DFT results

PbIn3Ru2 (Fmmm, #69) by PBEsol+DMFT -> calculated band gap 0.00 eV